{"compound": "bixbyite In2O3", "space_group": "Ia-3", "system": "F on O's site next to Zn on In's site, charge +1, spin 1/2, on the In site with 6 O at a mean 2.19 Å, about C1 symmetry, nucleus: In with 6 O at 2.12 to 2.38 Å, 2.38 Å from the atom with the most spin", "method": "DD-PBE0 on HSE06 geometries", "e²Qq/h of ¹¹⁵In [MHz]": -117, "net unpaired spin inside the atomic Voronoi polyhedron [electrons]": -0.003}